DFT results

CaFeTeO6 in P312; HLE17; largest local spin magnetic moment μ<sub>spin</sub>: 3.528 μB
orthorhombic Ir<sub>3</sub>ZrMg<sub>2</sub> in Cmmm; PET-OMAD-S (machine-learned potential); arithmetic mean of the Voigt and Reuss shear moduli: 89.16 GPa; VRH Young's modulus: 227.7 GPa; Voigt-Reuss-Hill Poisson ratio ν<sub>VRH</sub>: 0.277; v<sub>L</sub> (polycrystal): 4.756 km s⁻¹; v<sub>t</sub> (polycrystal): 2.641 km s⁻¹; Debye temperature Θ<sub>D</sub> from the average sound velocity: 351.2 K
orthorhombic Cd<sub>4</sub>Sn<sub>4</sub>S<sub>4</sub>TeSe<sub>3</sub> in Fmm2; HSE06; calculated band-gap energy: 0.59 eV
D019 Co<sub>3</sub>Mo, (0001) face, 8.1 Å thick; PBEsol; surface energy γ: 3.02 J/m²